Computed values

[r²SCAN ΔSCF on r²SCAN+rVV10 geometries] bare cubic TaN(100), distorted, N atom (bonded to 2 C and Hf) of intact adsorbed Hf(NMe2)4, coverage 0.65 per nm² (remark: its lab check passed, but had no case like this; the thin slab distorts; the surface is metastable, as it has a lower form; the slab is probably too thin, so it may be 0.4 eV off): initial-state component of the N 1s binding energy shift with respect to the substrate line = -0.93 eV